Simulation summary

formula; space group; functional; ε″ (interband, 0.5 eV); ε″ (interband, 0.75 eV); ε″ (interband, 1 eV); ε″ (interband, 1.25 eV); ε″ (interband, 1.5 eV); ε″ (interband, 2 eV)
cubic intermetallic LaYIn₂; Fm-3m; DFT (r2SCAN); 13; 25; 33; 51; 36; 23